Calculated properties

crystal, space group, system, theory, remark, result
amorphous In-Ga-Zn-O (In:Ga:Zn = 1:4:1), -, "O atom (bonded to 1 In and 2 Ga; 3.22 Å from the defect) at an O vacancy (charge 0; the missing O was bonded to 3 In and 1 Ga; nearest metals Ga at 1.6 Å, In at 1.8 Å, In at 2.6 Å, In at 2.7 Å and Ga at 3.2 Å)", HSE06 on r2SCAN geometries, such values missed their lab check; a learned potential made the glass, ¹⁷O quadrupolar coupling constant C_Q 3.99 MHz
diamond-cubic Ge, Fd3̄m, "substitutional B adjacent to substitutional Si (B(Ge)–Si(Ge)), at the measured lattice, charge -1, C3v symmetry, local vibrational mode: the 3rd highest of 4, 2-fold degenerate", hybrid DFT (HSE06), -, "ω_harm (64-site cell, 1 k-point) 356 1/cm"
non-crystalline In-Ga oxide of metal composition In:Ga = 2:1, -, "Ga atom (bonded to 4 O at 1.84 to 1.87 Å), defect-free quenched configuration #8", r2SCAN with semicore states, such values missed their lab check; a learned potential made the glass, ⁷¹Ga quadrupole coupling constant (C_Q) -2.8 MHz
"•N≡Si2Ga dangling bond with an added F, near the interface of Si₃N₄ on polar-face Al₀.₂₅Ga₀.₇₅N", -, "amorphous Si₃N₄ on Al₀.₂₅Ga₀.₇₅N(0001) (metal polarity), interface 1, 1.4 Å into the Si₃N₄", HISS, "one site in one model; the carrier is trapped on other atoms nearby; the site was built around H, so may be tight; a lower structure may be missing; a nearby site is lower; a lower state of another sort isn't counted; not checked against measurements", "binding energy E_b referenced to an isolated F atom, positive for a bound state, with the defect charge unchanged at 0 1.47 eV"
isolated slab with 6 metal-atom layers built from bulk ferroelectric Pca21 ZrO₂ in the (111) orientation, -, "polar axis c, with 1 × (OH⁻ added on the positive face and H⁺ added on the negative face), doped with 1 Al for Zr and 1 interstitial H per 46 Å² cell, dopants in the middle layers", r2SCAN+rVV10, not checked against measurements; sensitive to the arrangement of H; its sign can depend on which middle layer the dopants took, change in vacuum-level offset upon doping (positive-polarization face minus negative-polarization face) -0.16 eV
non-crystalline Ga-Zn oxide of metal composition Ga:Zn = 2:1, -, "O atom (bonded to 3 Ga; 2.34 Å from the defect) at interstitial H (charge +1; as a hydroxyl; nearest metals Zn at 2.4 Å, Zn at 2.5 Å, Ga at 2.6 Å, Zn at 2.7 Å and Ga at 3.0 Å)", DFT (r2SCAN), "not checked against measurements; a learned potential made the glass; includes a lasting rearrangement of the glass; without the cell's charged background, about 0.2 eV higher per unit of positive charge; with the core hole its sign may differ", initial-state chemical shift of the O 1s binding energy from its mean in the defect-free film 0.15 eV; defect-induced initial-state shift in the O 1s binding energy of the same atom -0.30 eV
non-crystalline In-Zn oxide of metal composition In:Zn = 1:5, -, "O atom (bonded to 1 In and 3 Zn; to 4 Zn without the defect; 2.21 Å from the defect) at an O vacancy (charge +2; the missing O was bonded to 4 Zn; nearest metals Zn at 2.2 Å, Zn at 2.2 Å, Zn at 2.3 Å, Zn at 2.6 Å and In at 2.9 Å)", HSE06 on r2SCAN geometries, "such values missed their lab check; a learned potential made the glass; the sign means little, as η is near 1", ¹⁷O quadrupolar coupling constant C_Q -1.84 MHz
amorphous In-Ga-Zn-O (In:Ga:Zn = 1:2:1), -, "Ga atom (neighbours O at 1.81, 1.86, 1.88 and 1.98 Å; nearest metal Ga at 2.78 Å; 2.11 Å from the defect) at an O vacancy (charge +2; the missing O was bonded to 1 In and 2 Ga; nearest metals Ga at 2.1 Å, Ga at 2.3 Å, In at 3.2 Å, In at 3.4 Å and Ga at 3.5 Å)", r2SCAN ΔSCF, "not checked against measurements; a learned potential made the glass; the structure isn't a minimum in HSE06; includes a lasting rearrangement of the glass; without the cell's charged background, about 0.2 eV higher per unit of positive charge", Ga 2p core-level binding energy shift relative to the Ga average in the defect-free film 0.48 eV